rhombohedral LuLiS₂ (R3̄m, no. 166), phosphorus-for-sulfur substitution (PS), 1 out of 14 by PBEsol+D3 => net spin moment of the cell 0.993 μB, largest spin moment on one atom 0.514 μB
Cu2ZnGaTe4 (I-42m), Fe substituting for Zn, 1 in 4 by HSE06 => net spin moment of the cell 4.352 μB, largest spin moment on one atom 3.678 μB
triclinic FeCuBr₃I (P1, no. 1), selenium-for-bromine substitution (SeBr) (site 2 of 3), 1 out of 12 by BEEF-vdW (remark: doubtful) => net spin moment of the cell 1.002 μB
Y6NiSn2 (P-62m), neutral Ni-on-Sn antisite, 27-atom cell by r2SCAN (remark: doubtful) => net spin moment of the cell 9.412 μB